Relaxed structures from a DFT study of the reaction CH3CH(CH3)OH* → CH3CH(CH3)O* + H* on Ru(0001) precovered with 1.3 cod per nm²

They can include metastable forms and reference structures, such as a clean host or a free molecule. Learned potentials proposed many of the starting structures, and made any amorphous part.

A slab (C16H24Ru100), relaxed in rev-vdW-DF2 with the first 50 atoms held:
140
Lattice="13.5531 0 0 -6.7765 11.7373 0 0 0 25" pbc="T T F"
Ru 0 1.565 6
Ru 2.711 1.565 6
Ru 5.421 1.565 6
Ru 8.132 1.565 6
Ru 10.842 1.565 6
Ru -1.355 3.912 6
Ru 1.355 3.912 6
Ru 4.066 3.912 6
Ru 6.777 3.912 6
Ru 9.487 3.912 6
Ru -2.711 6.26 6
Ru 0 6.26 6
Ru 2.711 6.26 6
Ru 5.421 6.26 6
Ru 8.132 6.26 6
Ru -4.066 8.607 6
Ru -1.355 8.607 6
Ru 1.355 8.607 6
Ru 4.066 8.607 6
Ru 6.776 8.607 6
Ru -5.421 10.955 6
Ru -2.711 10.955 6
Ru 0 10.955 6
Ru 2.711 10.955 6
Ru 5.421 10.955 6
Ru 1.355 0.782 8.138
Ru 4.066 0.782 8.138
Ru 6.777 0.782 8.138
Ru 9.487 0.782 8.138
Ru 12.198 0.782 8.138
Ru 0 3.13 8.138
Ru 2.711 3.13 8.138
Ru 5.421 3.13 8.138
Ru 8.132 3.13 8.138
Ru 10.843 3.13 8.138
Ru -1.355 5.477 8.138
Ru 1.355 5.477 8.138
Ru 4.066 5.477 8.138
Ru 6.777 5.477 8.138
Ru 9.487 5.477 8.138
Ru -2.711 7.825 8.138
Ru 0 7.825 8.138
Ru 2.711 7.825 8.138
Ru 5.421 7.825 8.138
Ru 8.132 7.825 8.138
Ru -4.066 10.172 8.138
Ru -1.355 10.172 8.138
Ru 1.355 10.172 8.138
Ru 4.066 10.172 8.138
Ru 6.777 10.172 8.138
Ru 10.862 1.547 10.269
Ru -0.015 1.559 10.264
Ru 2.709 1.559 10.261
Ru 5.421 1.552 10.274
Ru 8.124 1.571 10.284
Ru -1.359 3.907 10.264
Ru 1.353 3.912 10.258
Ru 4.064 3.916 10.271
Ru 6.775 3.931 10.265
Ru 9.476 3.919 10.276
Ru 5.443 6.245 10.271
Ru -2.714 6.269 10.268
Ru -0.002 6.263 10.261
Ru 2.701 6.269 10.283
Ru 8.112 6.25 10.259
Ru -4.052 8.614 10.266
Ru -1.355 8.606 10.277
Ru 1.351 8.61 10.269
Ru 4.055 8.598 10.272
Ru 6.768 8.61 10.268
Ru -5.434 10.953 10.269
Ru -2.717 10.957 10.274
Ru 0.002 10.957 10.271
Ru 2.711 10.962 10.276
Ru 5.425 10.977 10.26
Ru 6.775 0.737 12.328
Ru 4.062 0.784 12.331
Ru 2.714 3.139 12.31
Ru 10.823 3.186 12.312
Ru -1.378 5.503 12.32
Ru 1.363 5.472 12.328
Ru 3.987 5.468 12.327
Ru 9.555 5.459 12.322
Ru -2.683 7.836 12.331
Ru 0.002 7.82 12.338
Ru 2.685 7.83 12.329
Ru 4.056 10.142 12.346
Ru 6.817 10.15 12.315
Ru -4.056 10.157 12.323
Ru -1.355 10.181 12.34
Ru 1.329 10.163 12.327
Ru 1.371 0.738 12.38
Ru 9.465 0.803 12.37
Ru 5.365 3.128 12.359
Ru -0.027 3.175 12.358
Ru 8.166 3.154 12.374
Ru 5.393 7.792 12.352
Ru 8.144 7.856 12.352
Ru 12.197 0.778 12.82
Ru 6.772 5.471 12.823
H 1.363 1.12 14.222
H 5.584 2.923 14.182
H 7.862 2.99 14.232
H 0.236 3.108 14.177
H 5.66 7.878 14.23
H 7.952 7.971 14.2
H 3.903 10.223 14.201
H 9.569 0.47 14.27
C -0.51 2.194 14.312
C 5.977 4.033 14.32
C 7.565 6.869 14.329
C 4.648 11.123 14.329
C 10.7 0.638 14.423
C 0.217 0.941 14.382
C 7.424 4.059 14.394
C 6.115 6.829 14.405
H 9.516 6.288 14.943
H 6.186 9.767 14.896
H -1.987 3.573 14.963
H 4.03 4.588 14.968
C 12.014 2.637 15.342
C 5.064 4.692 15.342
C 8.486 6.195 15.332
C 5.718 10.676 15.314
C 10.907 1.603 15.587
C 8.16 4.713 15.562
C 5.373 6.179 15.569
C -6.737 11.718 15.554
H 9.1 4.168 15.74
H 4.428 6.721 15.732
H -5.782 11.2 15.736
H 9.958 2.125 15.785
H -1.028 2.9 16.29
H 5.107 4.13 16.296
H 8.468 6.753 16.289
H 5.247 10.367 16.269
H -0.173 0.573 16.461
H 11.121 1.008 16.492
H 7.549 4.582 16.473
H 5.977 6.318 16.483
